First-principles data

TiMoRh₃Co₃ (P4mm), +1.6% biaxial strain in the (001) plane by PET-OMat-S (machine-learned potential) -> V/N 13.1 Å^3/atom
Pb₂SnTiO₆ (P4/mmm) by PET-MAD-S 1.6 (machine-learned potential) -> V/N 12.9 Å^3/atom